First-principles data

Task: estimate the optB88-vdW result for Sb<sub>2</sub>O<sub>2</sub>Se (#71) (at a pressure of 0.5 GPa).
Answer: calculated E<sub>gap</sub> 0.00 eV

Q: What does r2SCAN meta-GGA give for Mg<sub>2</sub>Cd<sub>2</sub>S<sub>3</sub>Se (#160)?
A: The electron band mass is 0.21 m₀.

Q: What does r2SCAN meta-GGA give for Nb<sub>2</sub>WCo<sub>5</sub> (#44) (at the lattice parameters of Nb<sub>2</sub>WMo<sub>5</sub>)?
A: The calculated E<sub>gap</sub> is 0.00 eV.

Q: What does SevenNet-0 (machine-learned potential) give for CoCr<sub>2</sub>SnO<sub>6</sub> (#146)?
A: The volume is 11.0 Å³ per atom.

Task: estimate the r²SCAN+D3(BJ) result for Nb<sub>5</sub>Te<sub>2</sub> (#139).
Answer: heat of formation -0.28 eV atom⁻¹

Q: What does HSE06@PBE give for a sheet of PbI2 (-1% biaxial strain in its plane)?
A: The calculated E<sub>gap</sub> is 3.23 eV.

Q: What does r2SCAN meta-GGA give for dicobalt silicide (Co<sub>2</sub>Si) (#194)?
A: The heat of formation is -0.23 eV atom⁻¹.
As measured, Co2Si (Pnma) has a formation enthalpy of -115 kJ/mol (298 K).

Q: What does HSE06 hybrid DFT give for Ag<sub>4</sub>CdHgSn<sub>2</sub>S<sub>4</sub>Se<sub>4</sub> (#1) (at a pressure of 1 GPa)?
A: The maximum distance from Sn to its first-shell neighbors is 2.539 Å and the volume change is -1.896 %.

Task: estimate the HISS result for RuN3O3Br (P63mc) (on the lattice of FeN3O3Br) (remark: doubtful).
Answer: orientationally averaged effective hole mass (harmonic average) 2.138 m₀

Q: What does r²SCAN+D4 give for Ag<sub>3</sub>CuS<sub>2</sub> (#88) (remark: doubtful)?
A: The orientationally averaged effective hole mass (harmonic average) is 0.737 m₀.

Q: What does r2SCAN meta-GGA give for Mo<sub>6</sub>InSi (#123) (at the lattice parameters of Mo<sub>6</sub>AlSi)?
A: The average DOS within approximately ±0.2 eV of the Fermi level is 0.766 states/eV per atom, the C<sub>11</sub> is 259.0 GPa, the C<sub>12</sub> is 338.0 GPa, the C<sub>13</sub> is 227.9 GPa, the C<sub>33</sub> is 322.6 GPa and the C<sub>44</sub> is 80.38 GPa.

Task: estimate the MEAM (force field) result for CrNi<sub>4</sub> (#87).
Answer: C<sub>44</sub> 117.5 GPa, ν (Hill average) 0.314, aggregate compressional wave velocity V<sub>P</sub> 5.837 km/s, transverse sound velocity v<sub>t</sub> of the polycrystalline aggregate 3.041 km/s and Debye temperature derived from elastic moduli 454.4 K